DFT results

r2SCAN+rVV10 run on clean Si(111)-2×2 with adatoms, reaction SiH3Cl(g) → SiH2Cl* + H* (dissociative adsorption; SiH2Cl goes to the Si rest atom and H to the Si adatom) at an adatom and the nearest rest atom (bare Si and bare Si), 1.54 nm² supercell finished: Si-Si distance at the transition state (a bond that the reaction forms) = 2.46 Å, H-Si distance at the transition state (a bond that the reaction forms) = 2.34 Å, Si-H distance at the transition state (a bond that the reaction breaks) = 1.57 Å